DFT results

At the PBEsol on r2SCAN+rVV10 geometries level, a short-circuited Ni(001)/PbZr0.5Ti0.5O3(001)/Ni(001) capacitor with a tetragonal P4mm film (17 cation layers thick, (Zr,Ti)O2-terminated, ordered alloy, fcc Ni electrodes strained to the film, abrupt single-domain model) (remark: the same calculation in r2SCAN+rVV10 missed its lab check; carriers spilled into the film in r2SCAN+rVV10, so barriers and fields reflect a pinned band edge, not the interface; includes any change in the interface's bonding) shows a change in electron Schottky barrier height on polarization reversal (P away from minus toward the electrode) of 1.43 eV.
At the r2SCAN+rVV10 level, a Si dangling bond backed by C_2O in the interface region of SiO2 on the 3C-SiC(001) substrate (0.8 Å into the 3C-SiC from interface 1, total charge 0, reaction: Si• + H2 → Si-H + H) (remark: one path at one site in one model; the products have a lower arrangement; the same calculation in HSE06 missed its lab check) shows a relative energy of the final state (zero: separated neutral dangling bond and H2 gas molecule) of 1.36 eV.